formula; space group; system; theory; closest N-B contact [Å]; d(N–nearest ideal B site) [Å]
HfB2; P6/mmm; interstitial N, most stable site, N next to 2 B; DFT-r2SCAN; 1.37; 0.90